Simulation summary

According to HSE06, Cs3NaAuI2Cl in Pm has a calculated E_gap of 3.86 eV. At the r2SCAN level, Cl4InNa in I-4 (remark: doubtful) shows an atomic volume of 33.5 Å³/atom.